Simulation summary

hexagonal Pd₂YSi (10-10) surface (P6₃/mmc, #194), 7.3 Å film
functional: r2SCAN
mean distance to the nearest neighbour: 2.573 Å
distance between the film's outermost nuclei: 5.963 Å
shortest distance between two atoms: 2.468 Å

tetragonal NiIr₂O₆ (100) surface (P4₂/mnm, #136), 4.4 Å film
functional: r2SCAN
mean distance to the nearest neighbour: 1.888 Å
distance between the film's outermost nuclei: 4.071 Å
shortest distance between two atoms: 1.864 Å

orthorhombic CaO₂ (010) surface (Pna2₁, #33), 7.2 Å film
functional: HSE06
mean distance to the nearest neighbour: 1.734 Å
distance between the film's outermost nuclei: 5.625 Å
shortest distance between two atoms: 1.453 Å

tetragonal ZnCuHf₄ (110) surface (P4/mmm, #123), 4.5 Å film
functional: r2SCAN
mean distance to the nearest neighbour: 2.696 Å
distance between the film's outermost nuclei: 2.889 Å
shortest distance between two atoms: 2.575 Å

trigonal Ca₄Sr₂Ba (11-20) surface (P3m1, #156), 8.0 Å film
functional: r2SCAN
mean distance to the nearest neighbour: 3.990 Å
distance between the film's outermost nuclei: 7.255 Å
shortest distance between two atoms: 3.864 Å

hexagonal Sn₂Al₃CoZr₃ (10-10) surface (P-62m, #189), 18.1 Å film
functional: r2SCAN
mean distance to the nearest neighbour: 2.610 Å
distance between the film's outermost nuclei: 16.54 Å
shortest distance between two atoms: 2.463 Å

rhombohedral NiBaF₆ (11-20) surface (R-3m, #166), 3.7 Å film
functional: HSE06
mean distance to the nearest neighbour: 1.891 Å
distance between the film's outermost nuclei: 2.455 Å
shortest distance between two atoms: 1.769 Å

monoclinic Nb₂TiSnS₈ (C2, #5), sheet, 1 layer
functional: r2SCAN+D3(BJ)
remark: doubtful: the cells may differ in a second way, such as a distortion that only some of them made, so their differences needn't come from the stated change
mean distance to the nearest neighbour: 2.446 Å

monoclinic GaIn₅TeSe₅ (Cm, #8), sheet, 2 layers
functional: HSE06+D3
mean distance to the nearest neighbour: 2.612 Å
height between the outermost atoms: 14.22 Å
mean spacing of the layers: 8.655 Å

hexagonal Zn₂Cu₇ (10-10) surface (P-62m, #189), 18.0 Å film
functional: r2SCAN
mean distance to the nearest neighbour: 2.455 Å
distance between the film's outermost nuclei: 16.38 Å
shortest distance between two atoms: 2.416 Å

tetragonal Cu₂Co (001) surface (I4/mmm, #139), 22.0 Å film
functional: PBEsol
mean distance to the nearest neighbour: 2.452 Å
distance between the film's outermost nuclei: 20.08 Å
shortest distance between two atoms: 2.452 Å

CuPt₂SrSi₂, (10-10) film, about 11 Å thick (on the ordered crystal's own axes), with Co for the outermost Pt
functional: PBEsol
mean distance to the nearest neighbour: 2.483 Å
height between the outermost atoms: 9.496 Å
distance from a replaced site to the nearest atom of the rest of the film: 2.151 Å

CuAu₂, (001) film, about 11 Å thick, with Zn for the outermost Au
functional: PBEsol
mean distance to the nearest neighbour: 2.544 Å
height between the outermost atoms: 8.675 Å
distance from a replaced site to the nearest atom of the rest of the film: 2.478 Å

monoclinic Zr₅CaN₆ (010) surface (C2/m, #12), 9.7 Å film
functional: r2SCAN
mean distance to the nearest neighbour: 2.212 Å
distance between the film's outermost nuclei: 8.069 Å
shortest distance between two atoms: 2.116 Å

tetragonal Co₄Fe (101) surface (I4/m, #87), 7.6 Å film
functional: r2SCAN
mean distance to the nearest neighbour: 2.355 Å
distance between the film's outermost nuclei: 6.865 Å
shortest distance between two atoms: 2.274 Å

rhombohedral Au₆SrSi (10-10) surface (R-3m, #166), 3.9 Å film
functional: r2SCAN
mean distance to the nearest neighbour: 2.532 Å
distance between the film's outermost nuclei: 3.337 Å
shortest distance between two atoms: 2.397 Å